First-principles data

Ba4CuIrZn2(11-20) slab (P-6m2), film 11.1 angstroms in thickness by GAM → work function φ 2.57 eV
chalcopyrite As2CdSn, Te incorporated on the Sn sublattice (Te_Sn), 1 out of 8 by DFT-r2SCAN → cell length a 6.165 angstrom, unit-cell edge length c 12.12 angstrom, avg. dopant–NN distance (4 neighbors) 2.796 angstrom, change in cell volume per atom 1.398 %